DFT results

compound, space group, case, functional, remark, formation energy [eV atom⁻¹], measured
Mg5In6Al, "Immm, #71", -, DFT-r2SCAN, -, -0.1, -
TiNb2Zn6, "P6/mmm, #191", -, DFT-PBEsol, -, -0.1, -
tricopper silicide, "Pm-3m, #221", -, DFT-r2SCAN, -, 0.0, Cu3Si (phase not stated): formation enthalpy -13.6 kJ/mol
Hf3VSe6Te2, "Pm, #6", "nanosheet, number of layers: 1", rVV10, -, -0.9, -
HgGeS, "P3m1, #156", -, r2SCAN+SOC, doubtful: it includes the strain energy of another functional's geometry, -0.1, -
LaNbPO, P4/nmm, -, DFT-PBEsol, -, -2.0, -
HfZrBi, "I4mm, #107", -, TM, doubtful: it includes the strain energy of another functional's geometry, -0.3, -
SrMnPdAs2, "I-4m2, #119", -, optB86b-vdW, doubtful: it includes the strain energy of another functional's geometry, -0.6, -